DFT results

(110)-oriented intermetallic RhAuCu2 surface (space group P4/mmm, #123), 3.9 Å thick film | TM (remark: doubtful: it includes the strain energy of another functional's geometry) | surface energy 2.1 J/m2
Ca2MgPd4Sb3 (space group P-4m2), neutral Ca-on-Sb antisite (5-fold site), 30-atom cell, from the pure elements | DFT-r2SCAN | formation energy 1.2 eV
Rb2PdI6 (space group I4/m), (101) surface, 12.7 Å film | DFT (LDA) | electron affinity 5.4 eV
SrLaNiO4 (space group I4mm), (100) surface, 7.6 Å film | DFT-r2SCAN | mean distance to the nearest neighbour 2.078 Å | distance between the film's outermost nuclei 6.230 Å | shortest distance between two atoms 1.879 Å
silver zinc aluminum sulfide AgZn2AlS4 (space group I-42m, #121) | DFT-PBEsol | mean electron effective mass 0.19 m_e
barium strontium manganese oxide BaSrMn2O5 (space group P4/mmm, #123), Ti incorporated on the Mn sublattice, sublattice concentration 1/8 | PBEsol+DMFT (remark: not the ground state) | largest lasting moment of a d shell in the paramagnet 4.582 μB | largest instantaneous moment of a d shell 4.629 μB
SrCaScAgTe4 (space group P2/m, #10) | optB88-vdW | formation energy -1.3 eV/atom
BaSr3In2Ga2O10 (space group P1, #1) | rMS-RPBEl | computed band gap 1.9 eV
molybdenum gallium carbide Mo2Ga2C (space group P63/mmc, #194) | DFT-PBEsol | elastic constant C33 372.9 GPa | elastic constant C44 84.19 GPa | Poisson's ratio (Hill average) 0.268
Be2GeSiP4 (space group I-4, #82), Sb incorporated on the P sublattice, sublattice concentration 1/16 | DFT-HSE06 (remark: doubtful: it includes the strain energy of another functional's geometry) | substitution energy 1.4 eV
wurtz-stannite Cu2HgSiSe4 | DFT-r2SCAN | lattice constant a 8.035 Å | lattice constant b 6.809 Å | lattice constant c 6.588 Å
intermetallic BaLaPd2Ga2, slab cut parallel to the (11-20) plane, t ≈ 9 Å, outermost Ga atoms replaced with Pb | GAM | density of states within about 0.2 eV of the Fermi level 0.854 states/eV per atom
Ta4Ga2C, (100) film, about 7 Å thick (on the ordered crystal's own axes), with Ti for the outermost Ta | DFT-PBEsol | computed band gap 0.0 eV
Bi2Si2O7 (space group C2/m, #12) | DFT-HSE06 | computed band gap 3.5 eV
Al8N4AsP3 (space group Cm, #8) | DFT-HSE06 (remark: doubtful: it includes the strain energy of another functional's geometry) | energy of mixing from Al2NP and Al2NAs in the Pmn21 structure 2.443 meV/atom
Sc3Hf (space group Pmmn) | MACE-MPA-0 (machine-learned potential) | volume 23 Å³/atom
(11-20)-oriented intermetallic InBi surface (space group P-6m2, #187), 8.6 Å thick film | DFT-PBEsol (remark: doubtful) | density of states within about 0.2 eV of the Fermi level 0.523 states/eV per atom
WRh5 (space group Amm2), (010) surface, 8.2 Å film | DFT-PBEsol | work function 4.6 eV
titanium tantalum aluminum carbide TiTa5Al2C4 (space group P-3m1, #164) | DFT-r2SCAN | density of states within about 0.4 eV of the Fermi level 0.232 states/eV per atom
Na3Sr3Sb2Bi, (10-10) film, about 14 Å thick (on the ordered crystal's own axes), with Eu for the outermost Sr | DFT-PBEsol | ionization energy 2.7 eV
Zr4CuC2N (space group R-3m, #166), neutral N on the C site, 32-atom cell, chemical potentials of the pure elements | DFT-PBEsol (remark: doubtful: the cells may differ in a second way, such as a distortion that only some of them made, so their differences needn't come from the stated change) | formation energy -2.1 eV
inverse Heusler Mn2CoAl, Hf incorporated on the Al sublattice, sublattice concentration 1/8 | PBEsol+DMFT | largest lasting moment of a d shell in the paramagnet 2.553 μB | largest instantaneous moment of a d shell 2.970 μB
Ga4TeSeS2 (space group Pm, #6), atomically thin sheet, layer number N = 1 | HSE06+D3 (remark: doubtful) | ionization energy 5.8 eV
Ba3WO6 (space group C2/m), Rb substituting for Ba (5-fold site), 1 in 12 | DFT-r2SCAN | net spin moment of the cell 0.994 μB | largest spin moment on one atom 0.121 μB